Calculated properties

r2SCAN run on orthorhombic Ta2TiNi6Al3 (Immm, #71) finished: density of states within about 0.4 eV of the Fermi level = 0.665 states/eV per atom, highest zone-centre vibration of the computed cell = 330.3 cm⁻¹, energy of mixing from TiNi2Al and TaNi2Al in the Fm-3m structure = 0.332 meV/atom
optB88-vdW run on monoclinic NbW3S8 (C2/m, #12) finished: density of states within about 0.4 eV of the Fermi level = 0.406 states/eV per atom
r2SCAN run on tetragonal Ba2Sr2ZnAu (P-4m2, #115) finished: density of states within about 0.4 eV of the Fermi level = 1.155 states/eV per atom, highest zone-centre vibration of the computed cell = 103.3 cm⁻¹, energy of mixing from Sr4ZnAu and Ba4ZnAu in the P4/mmm structure = 5.636 meV/atom
HSE06 run on tetragonal Co8SiGe (P4/m, #83) finished: density of states within about 0.4 eV of the Fermi level = 0.247 states/eV per atom, spin polarisation near the Fermi level = -1.02 %, largest spin moment on one atom = 1.838 μB, energy of mixing from Co4Si and Co4Ge in the I4/m structure = 0.295 meV/atom
r2SCAN+SOC run on Ta3AlC2 (P63/mmc) finished: density of states within about 0.4 eV of the Fermi level = 0.171 states/eV per atom
HSEsol run on Ba2NiGe (Cm) finished: density of states within about 0.4 eV of the Fermi level = 0.514 states/eV per atom
PBEsol+SOC run on trigonal Mg9CdIn2 (P-3m1, #164) finished: density of states within about 0.4 eV of the Fermi level = 0.416 states/eV per atom
WC run on AgPS (Pnma), at 3 GPa finished: density of states within about 0.4 eV of the Fermi level = 0.071 states/eV per atom
HSE06 run on monoclinic Ti2Pt (C2/m, #12) finished: density of states within about 0.4 eV of the Fermi level = 0.442 states/eV per atom
r2SCAN+SOC run on orthorhombic Ag2In (Cmcm, #63) finished: density of states within about 0.4 eV of the Fermi level = 0.278 states/eV per atom
r2SCAN run on tetragonal NbIr (P4/mmm, #123) finished: density of states within about 0.4 eV of the Fermi level = 0.794 states/eV per atom
PBEsol run on CaAuIn2 (Cmcm) finished: density of states within about 0.4 eV of the Fermi level = 0.323 states/eV per atom, highest zone-centre vibration of the computed cell = 180.3 cm⁻¹
HSE06 run on Pt4AgTiCu4 (Pmmm) finished: density of states within about 0.4 eV of the Fermi level = 0.312 states/eV per atom, energy of mixing from Pt4AgCu5 and Pt4AgTi5 in the Pmmm structure = -143.3 meV/atom
AM05 run on orthorhombic Nb6Cu3Ag (Amm2, #38) finished: density of states within about 0.4 eV of the Fermi level = 0.616 states/eV per atom
r2SCAN+SOC run on monoclinic Ca3La3Rh3PdPt2 (C2, #5) finished: density of states within about 0.4 eV of the Fermi level = 0.353 states/eV per atom
PBEsol run on PdPt3As8 (R-3) (remark: doubtful) finished: density of states within about 0.4 eV of the Fermi level = 0.107 states/eV per atom
GAM run on orthorhombic TiTaMoAl (Cmm2, #35) finished: density of states within about 0.4 eV of the Fermi level = 0.574 states/eV per atom
PBEsol+SOC run on FeCoNiPt (Pmmm) finished: density of states within about 0.4 eV of the Fermi level = 0.881 states/eV per atom, largest spin moment on one atom = 2.832 μB, largest orbital moment on one atom, in size = 0.081 μB
WC run on Pb2TeSe6 (C2/m) (remark: doubtful) finished: density of states within about 0.4 eV of the Fermi level = 0.311 states/eV per atom
BEEF-vdW run on TaNb2Ag6In3 (Cmmm) finished: density of states within about 0.4 eV of the Fermi level = 0.646 states/eV per atom
mBEEF run on tetragonal CuPt4 (I4/m, #87) finished: density of states within about 0.4 eV of the Fermi level = 1.060 states/eV per atom
v2-sregTM run on trigonal Mn2NiPt9 (P-3m1, #164) finished: density of states within about 0.4 eV of the Fermi level = 0.907 states/eV per atom, spin polarisation near the Fermi level = -3.67 %, largest spin moment on one atom = 3.739 μB
r2SCAN run on rock salt tin antimonide (Fm-3m, #225) finished: density of states within about 0.4 eV of the Fermi level = 0.385 states/eV per atom
PBEsol run on rhombohedral Zr3V3Au2 (R32, #155) finished: density of states within about 0.4 eV of the Fermi level = 1.033 states/eV per atom, shear modulus (Hill average) = 65.74 GPa, Young's modulus (Hill average) = 172.8 GPa, highest zone-centre vibration of the computed cell = 301.4 cm⁻¹, energy of mixing from V3Au and Zr3Au in the Pm-3n structure = 55.82 meV/atom, Poisson's ratio (Hill average) = 0.314